Calculated properties

Calculations on a Cuᵢ-Y_Hf pair in monoclinic HfO₂ (space group P2₁/c) (charge state +2) with r²SCAN yield a Bader charge of Hf (one atom 4.5 Å from the defect's centre) of 2.66 e, a Bader charge of O (one atom 4.7 Å from the defect's centre) of -1.34 e and a Bader charge of O (one atom 5.2 Å from the defect's centre) of -1.34 e.